Simulation summary

[r2SCAN meta-GGA] tetragonal Ca5In intermetallic (P4/mmm), neutral Ca vacancy (site 3 of 3), 24-atom supercell, Ca-rich conditions: formation energy = 1.2 eV
[DFT-LDA] hexagonal Mg3Zr intermetallic (P63/mmc), neutral Mg vacancy, 24-atom supercell, Zr-rich conditions (remark: doubtful: it includes the strain energy of another functional's geometry): formation energy = 2.2 eV
[BEEF-vdW] monoclinic Sr3Au4Al2 intermetallic (C2/m), neutral Sr self-interstitial, relative to the pure elements, supercell of 27 atoms (remark: doubtful: it includes the strain energy of another functional's geometry): formation energy = 2.1 eV
[AM05] tetragonal PtPd9Au2 intermetallic (P4/mmm), neutral Au vacancy, relative to the pure elements, supercell of 24 atoms (remark: doubtful: it includes the strain energy of another functional's geometry): formation energy = 2.1 eV
[rVV10] monoclinic MoS7SeW3 (Pm), neutral W self-interstitial, relative to the pure elements, supercell of 24 atoms (remark: doubtful: the cells may differ in a second way, such as a distortion that only some of them made, so their differences needn't come from the stated change): formation energy = 4.0 eV
[r2SCAN+D3(BJ)] monoclinic Pt3SSe3Te2 (Cm), neutral Te-on-Se antisite (site 1 of 3), relative to the pure elements, supercell of 27 atoms: formation energy = 0.3 eV
[DFT-LDA] Pb4S2SeTe (Pm), neutral S vacancy (site 1 of 2), 32-atom cell, from the pure elements (remark: doubtful: it includes the strain energy of another functional's geometry): formation energy = 2.5 eV
[DFT (PBEsol)] orthorhombic yttrium copper silicide Y2Cu3Si (Fmmm), neutral Cu vacancy (site 1 of 2), relative to the pure elements, supercell of 36 atoms: formation energy = 1.1 eV
[BEEF-vdW] orthorhombic manganese oxide MnO2 (Pnnm), neutral O self-interstitial, 24-atom supercell, O-rich conditions (remark: doubtful: it includes the strain energy of another functional's geometry): formation energy = 3.9 eV
[mBEEF] AuNiBi2 (P-3m1), neutral Bi-on-Ni antisite, 36-atom cell, from the pure elements (remark: doubtful: it includes the strain energy of another functional's geometry): formation energy = 1.5 eV
[SevenNet-l3i5+D3(BJ) (machine-learned potential)] orthorhombic cesium copper zirconium selenide CsCuZrSe3 (Cmcm), neutral Zr vacancy, relative to the pure elements, supercell of 36 atoms: formation energy = 5.8 eV
[DFT (PBEsol)] monoclinic cesium cobalt oxide CsCo3O6 (C2/m), neutral Co vacancy (site 2 of 2), relative to the pure elements, supercell of 30 atoms: formation energy = 4.6 eV